Computed values

When ordered BiInSe₁.₅Te₁.₅ [Cm] is calculated with PET-OMat-S+D3(BJ) (machine-learned potential), the formation energy from the elements is -0.2 eV/atom.
When ZrW₃TiC₅ [R3m] (biaxial ε∥ = -2.4%, (0001) plane) is calculated with DFT (PBEsol), the lattice parameter a is 3.039 Å, the c is 38.95 Å, the density is 12.00 g/cm3, the mean nearest-neighbour distance is 2.160 Å, the minimum distance from Zr to its nearest neighbors is 2.258 Å and the maximum distance from Zr to its first-shell neighbors is 2.280 Å.
We ran SevenNet-0 (machine-learned potential) on Pd₂NiSn [Pmmn] and found that its Hill-averaged shear modulus GH is 26.01 GPa and its E_Hill is 74.07 GPa.
We ran SCAN on RbBiSe₂ [R3̄m] and found that its conduction-band effective mass is 0.19 m_0.
When β-CuCl (biaxial ε∥ = -1%, (0001) plane) is calculated with PW91, the strain energy Es is 0.648 meV per atom and the average in-plane stress (tensile positive) is -0.547 GPa.
When KRbFBr [Pmmm] (P = 1 GPa) is calculated with HSE06@PBE, the computed smallest direct gap is 5.894 eV.
When TiSi₃C₄ [P4̄m2] (+2.4% uniaxial deformation along [001]) is calculated with MACE-MPA-0 (machine-learned potential), the strain energy Es is 3.848 meV per atom and the uniaxial stress (tension positive) is 4.646 GPa.
When Zr₂NTe [Pmm2] (biaxial ε∥ = +1.5%, (100) plane) is calculated with PET-OMAD-S (machine-learned potential), the V/N is 18 Å³/atom.